DFT results

Formula, Space group, System, Theory, Result
ordered Hf0.6Ti0.4Se1.8Te0.2, P3m1, "neutral Hf monovacancy (V_{Hf}) (site 1 of 3), 45-atom supercell", r²SCAN+D3(BJ), "near-Fermi-level density of states (DOS, window half-width ≈ 0.4 eV) 0.347 states/eV per atom"
Be2Re, P63/mmc, -, r²SCAN, "near-Fermi-level density of states (DOS, window half-width ≈ 0.4 eV) 0.299 states/eV per atom"
2H-NbS2, P63/mmc, "C substituting for S, 1 in 16", LDA, "near-Fermi-level density of states (DOS, window half-width ≈ 0.4 eV) 0.552 states/eV per atom"
Ti3Pd5, P4/mmm, "Y at the Pd position (Y_{Pd}) (next to 5 Pd and 5 Ti), sublattice concentration 1/20", r²SCAN, "near-Fermi-level density of states (DOS, window half-width ≈ 0.4 eV) 0.737 states/eV per atom"
CoCuAl, F-43m, "Li at the Cu position (Li_{Cu}), sublattice concentration 1/16", PBEsol, "near-Fermi-level density of states (DOS, window half-width ≈ 0.4 eV) 1.079 states/eV per atom; DOS spin polarization near E_F -16.34 %; total spin moment m_s of the cell 2.967 Bohr magnetons; maximum local spin moment 0.298 Bohr magnetons"
Sc5Si3, P63/mcm, "neutral Sc vacancy (15-fold site), 32-atom cell", PBEsol, "near-Fermi-level density of states (DOS, window half-width ≈ 0.4 eV) 0.751 states/eV per atom"
WRu4Al3, I4/mmm, "Ga substituting for Al (site 1 of 2), 1 in 12", HSE06, "near-Fermi-level density of states (DOS, window half-width ≈ 0.4 eV) 0.217 states/eV per atom"
NbWS2Se2, P3m1, "neutral W interstitial (W_{i}), 48-atom supercell", r²SCAN+rVV10, "near-Fermi-level density of states (DOS, window half-width ≈ 0.4 eV) 0.432 states/eV per atom"
Hf2GeSb, P63/mmc, "Ga at the Ge position (Ga_{Ge}), sublattice concentration 1/8", r²SCAN+SOC, "near-Fermi-level density of states (DOS, window half-width ≈ 0.4 eV) 0.442 states/eV per atom"
Mg12B23C, C2, mid pair, r²SCAN, "near-Fermi-level density of states (DOS, window half-width ≈ 0.4 eV) 0.200 states/eV per atom"
Cr2Co, I4/mmm, -, HISS, "near-Fermi-level density of states (DOS, window half-width ≈ 0.4 eV) 0.391 states/eV per atom"
CaMg8Y3, P3m1, "neutral C at an interstitial site (C_{i}), 36-atom supercell", HSE06, "near-Fermi-level density of states (DOS, window half-width ≈ 0.4 eV) 0.647 states/eV per atom"